- N on O's site near the interface of amorphous SiO2 on amorphous InGaZnO4, 3.0 Å into the amorphous InGaZnO4 from interface 1, at a site bonded to 1 Ga + 1 In + 2 Zn: HISS (remark: one site in one model; a metastable level in HSE06; the glass itself may hold the carrier; includes a wider rearrangement of the stack; not converged with the cell's size; its depth differs with its charge; the same calculation in HSE06 missed its lab check) Et − Ev (+1/0), a-InGaZnO₄ 3.03 eV